Computed values

At the HSE06 level, a Zn vacancy with added H near the interface of amorphous Al2O3 on ZnO(11-20) (ZnO side of interface 1, d = 2.3 Å) (remark: one site in one model; this method missed its lab check) shows a transition level above valence band of ZnO (+2/+1) of 0.65 eV, a transition level above valence band of ZnO (+1/0) of 0.98 eV and a transition level above valence band of ZnO (0/-1) of 1.02 eV.